At the the study of a defect (r²SCAN+rVV10, against HSE06's band edges) level, an interstitial H atom in tetragonal AlHg2AgSe4 (space group #121) shows a defect formation energy at mid-gap under the most favorable growth conditions of 0.94 eV. At the r²SCAN+rVV10 level, a (010)-oriented surface of monoclinic SnCdCu2SeS3 (space group #8) (remark: on (010), S next to Cd and Cu, H to S) shows a dissociative adsorption energy of H2S (adjacent fragments) with the functional used in this run of -1.39 eV. At the HSEsol level, monoclinic In14CdAg16TeSe16S16 (space group #5) (without spin polarization) shows a formation energy of -0.48 eV per atom. According to r²SCANh, gamma-magnesium silver antimonide has a mass density of 6.15 g/cm³ and an energy above the lowest-energy combination of other phases of 13 meV per atom. According to r²SCAN, against HSE06's band edges, an interstitial Na atom in triclinic Ta3Bi7O18 (space group #1) has an EC − ED of 0.69 eV, an acceptor transition level relative to the valence band maximum of 2.97 eV and a min(ET − EV, EC − ET) for the deepest defect level of 0.69 eV. According to r²SCAN, the (111) surface of YNi2 (space group Fd-3m) (no spin) (remark: perhaps lowered by a distortion) has a surface formation energy of 1.57 J/m^2. At the r²SCAN+U level, a neutral Mn vacancy in rhombohedral GaMn2SbO6 (space group #146) (Mn-rich regime) shows a formation energy of 4.87 eV. At the HSE level, rhombohedral CdHgO2 (space group #166) shows a calculated E_gap of 1.99 eV. At the r²SCAN+rVV10 level, rhombohedral zirconium nitride bromide (ZrNBr) (space group #166) shows a bulk modulus K of 54 GPa. When BaS2 (YbS2 type, C2/c) is measured, the density is 3.84 g/cm³ (single crystal, X-ray density, X-ray diffraction). At the r²SCAN+rVV10 level, tetragonal barium disulfide (BaS2) (space group #140) shows a mass density of 4.09 g/cm³, an energy above the lowest-energy combination of other phases of 25 meV per atom and an E_coh per atom of 4.47 eV per atom. According to r²SCAN+rVV10, a (012)-oriented surface of orthorhombic Zn2BaAs2 has a surface formation energy of 0.85 J/m^2. According to RPBE, orthorhombic MnScSi2 (space group #55) (compare: mixture) has a volume calculated with the RPBE functional of 14.85 Å3/atom, a RPBE formation energy of -0.615 eV per atom and a maximum local magnetic moment (RPBE) of 1.98 μ_B.